gas-phase dissociative electron attachment e⁻ + Pt(PMe3) → Pt⁻ + PMe3
functional: PBE0-D3(BJ)//ωB97X-D3(BJ)
remark: not checked against measurements; includes a large, rough spin-orbit shift
thermodynamic energy threshold E$_{thr}$ at 0 K: 1.30 eV

ion-pair production in the gas phase (e + GeCl$_3$(O$_2$CH) → GeCl$_2$(O$_2$CH)⁺ + Cl⁻ + e)
functional: B2GP-PLYP-D3(BJ)//ωB97X-D3(BJ)
remark: not checked against measurements
thermodynamic energy threshold E$_{thr}$ at 0 K: 7.85 eV

gas-phase dissociative ionization e⁻ + GaHMeCl → GaHCl⁺ + CH3 + 2 e⁻
functional: ωB97M-V//ωB97X-D3(BJ)
remark: not checked against measurements
thermodynamic energy threshold E$_{thr}$ at 0 K: 10.70 eV

ion-pair production in the gas phase (e + IrCl3(OH) → IrCl3⁺ + OH⁻ + e)
functional: CCSD(T)//ωB97X-D3(BJ)
remark: not checked against measurements; a ground state's spin is unsure
thermodynamic energy threshold E$_{thr}$ at 0 K: 10.14 eV

gas-phase ion-pair formation e⁻ + c-C4H7F → C4H7⁺ (SMILES [CH]1CCC1) + F⁻ + e⁻, parent molecule: fluorocyclobutane
functional: B2GP-PLYP-D3(BJ)//ωB97X-D3(BJ)
remark: not checked against measurements
thermodynamic energy threshold E$_{thr}$ at 0 K: 8.42 eV

Cl⁺ fragment ion production via e⁻ + AlCl3(CO) → AlCl2(CO) + Cl⁺ + 2e⁻ in the gas phase
functional: PBE0-D3(BJ)//ωB97X-D3(BJ)
remark: not checked against measurements
thermodynamic energy threshold E$_{thr}$ at 0 K: 17.80 eV

the gas-phase dissociative electron attachment e⁻ + HfCl3(NEt2) → HfCl2(NEt2) + Cl⁻
functional: r2SCAN-D4//ωB97X-D3(BJ)
remark: not checked against measurements
thermodynamic energy threshold E$_{thr}$ at 0 K: 1.75 eV

dissociative attachment process e + AsH$_2$(SiH$_3$) → H + AsH(SiH$_3$)⁻ in the gas phase
functional: ωB97M-V//ωB97X-D3(BJ)
remark: not checked against measurements
thermodynamic energy threshold E$_{thr}$ at 0 K: 1.36 eV

the gas-phase dissociative ionization e⁻ + InMe2(PH3) → InMe(PH3) + CH3⁺ + 2 e⁻
functional: r2SCAN-D4//ωB97X-D3(BJ)
remark: not checked against measurements
thermodynamic energy threshold E$_{thr}$ at 0 K: 11.33 eV

reaction WOCl(g) + e⁻ → WCl⁺(g) + O(g) + 2e⁻
functional: r2SCAN-D4//ωB97X-D3(BJ)
remark: not checked against measurements
thermodynamic energy threshold E$_{thr}$ at 0 K: 15.64 eV

the gas-phase dissociative electron attachment e⁻ + SiCpH3 → SiH3 + Cp⁻
functional: r2SCAN-D4//ωB97X-D3(BJ)
remark: not checked against measurements
thermodynamic energy threshold E$_{thr}$ at 0 K: 1.02 eV

the gas-phase ion-pair formation e⁻ + AlCl2(SH) → AlCl2⁺ + SH⁻ + e⁻
functional: CCSD(T)//ωB97X-D3(BJ)
remark: not checked against measurements
thermodynamic energy threshold E$_{thr}$ at 0 K: 9.58 eV

gas-phase dissociative ionization e⁻ + Fe(CO)3(NMe3) → Fe(CO)3 + NMe3⁺ + 2 e⁻
functional: B2GP-PLYP-D3(BJ)//ωB97X-D3(BJ)
remark: not checked against measurements; spin-contaminated
thermodynamic energy threshold E$_{thr}$ at 0 K: 8.75 eV

gas-phase dissociative ionization e⁻ + InCl2(SMe) → InCl(SMe)⁺ + Cl + 2 e⁻
functional: ωB97M-V//ωB97X-D3(BJ)
remark: not checked against measurements
thermodynamic energy threshold E$_{thr}$ at 0 K: 11.18 eV

reaction PF$_2$Cl(g) + e⁻ → PFCl⁺(g) + F(g) + 2e⁻
functional: CCSD(T)//ωB97X-D3(BJ)
remark: not checked against measurements
thermodynamic energy threshold E$_{thr}$ at 0 K: 13.99 eV

gas-phase dissociative electron attachment e⁻ + Ti(SiH3)(OMe)3 → Ti(SiH3)(OMe)2⁻ + OCH3
functional: ωB97M-V//ωB97X-D3(BJ)
remark: not checked against measurements
thermodynamic energy threshold E$_{thr}$ at 0 K: 3.26 eV